4H-SiC (#186), complex of a Ti substitutional on Si and O in an interstitial position, 4H polytype, charge -1, spin 1/2, on the quasi-cubic site of Si, about Cs symmetry, nucleus: Si with 4 C at 1.84 to 1.92 Å, 2.96 Å from the atom with the most spin
functional: HSE06
remark: this charge is never the stable one; sensitive to the k-mesh; rough, as it's sensitive to the k-mesh; the isotropic part lacks core polarization
²⁹Si isotropic hyperfine coupling constant: 1.85 MHz
axial component b of the ²⁹Si hyperfine tensor (A∥ = a + 2b): -2.34 MHz